Computed values

r²SCAN+SOC predicts that Mg3Zn4Se7 in R3m (remark: doubtful: it includes the strain energy of another functional's geometry) has a formation energy from the elements of -1.1 eV atom⁻¹.
MACE-MPA-0 (machine-learned potential) predicts that MnCo3Pd in Imm2 has a formation energy from the elements of 0.1 eV atom⁻¹.
r²SCAN+rVV10+SOC predicts that Pb4CGe3 in P3m1 (remark: doubtful: it includes the strain energy of another functional's geometry) has a formation energy from the elements of 0.6 eV atom⁻¹.
PET-OMat-S (machine-learned potential) gives CsTlIn2Cl4 in P2/m a formation energy from the elements of -1.3 eV atom⁻¹.
vdW-DF3-opt2 gives YZrGe in I4/mmm (remark: doubtful: it includes the strain energy of another functional's geometry) a formation energy from the elements of -0.8 eV atom⁻¹.
MS2 gives Mg2Y3Al in P-3m1 (remark: doubtful: it includes the strain energy of another functional's geometry) a formation energy from the elements of -0.3 eV atom⁻¹.
rVV10 gives CuC2N3 in Cmcm a formation energy from the elements of 0.2 eV atom⁻¹.
HSE predicts that RhNi4 in I4/mmm (remark: doubtful: it includes the strain energy of another functional's geometry) has a formation energy from the elements of 0.0 eV atom⁻¹.
r²SCAN+rVV10 predicts that V2CrS4Se2 in P3m1 (remark: doubtful: it includes the strain energy of another functional's geometry) has a formation energy from the elements of -0.9 eV atom⁻¹.
HSE predicts that CuIn5 in P4/mmm (remark: doubtful: it includes the strain energy of another functional's geometry) has a formation energy from the elements of 0.0 eV atom⁻¹.
LDA predicts that ZrTaGaC in P-3m1 (remark: doubtful: it includes the strain energy of another functional's geometry) has a formation energy from the elements of -0.7 eV atom⁻¹.
GGA-PBEsol predicts that SrNiCuSi in R3m has a formation energy from the elements of -0.4 eV atom⁻¹.
GGA-PBEsol predicts that FeIr4Mg3 in P4/mmm has a formation energy from the elements of -0.2 eV atom⁻¹.
r²SCAN predicts that NiV2MoO6 in R3 (remark: not the ground state; doubtful: it includes the strain energy of another functional's geometry) has a formation energy from the elements of -2.1 eV atom⁻¹.
GGA-PBEsol gives BaGe6 in Cmcm a formation energy from the elements of -0.2 eV atom⁻¹.
HSE gives Ti2VAu in P4/mmm a formation energy from the elements of -0.2 eV atom⁻¹.
RPA@r²SCAN predicts that Fe2TlS2 in I4/mmm has a formation energy from the elements of -0.4 eV atom⁻¹.
SCAN gives Cs2Au2HfSe4 in C222 a formation energy from the elements of -1.1 eV atom⁻¹.
r²SCAN+rVV10 predicts that NbRu5RhAl5 in I-4m2 has a formation energy from the elements of -0.8 eV atom⁻¹.
r²SCAN predicts that Hf3Co3Cu4 in P3m1 (remark: doubtful: it includes the strain energy of another functional's geometry) has a formation energy from the elements of 0.3 eV atom⁻¹.
GGA-PBEsol gives Tl2PuCl6 in P-3m1 a formation energy from the elements of -1.5 eV atom⁻¹.
RPA@PBEsol gives CoNiCu3Al5 in P4mm (remark: doubtful: it includes the strain energy of another functional's geometry) a formation energy from the elements of -0.4 eV atom⁻¹.
HSE predicts that Ba2TlNbO6 in I4/m has a formation energy from the elements of -2.5 eV atom⁻¹.
MACE-MPA-0 (machine-learned potential) predicts that Pb2Cu2ZnO2S2 in I4/mmm has a formation energy from the elements of -0.7 eV atom⁻¹.